Calculations on an ordered monolayer of the aminosilane C15H35NOSi (O-H* + R-SiMe2(NMe2) → O-SiMe2R* + HNMe2, R = 11-hydroxyundecyl) on hydroxylated (0001) surface of α-Al2O3 with a bridging OH coverage of 15.3 per nm² (areal density 2.04 nm⁻², 2-molecule supercell) with rev-vdW-DF2 yield a number of gauche defects in the chains of 2 per cell, a ⟨N_bonds⟩ (molecule–surface) of 1 per molecule and an average Si(molecule)–O(surface) bond distance of 1.67 Å.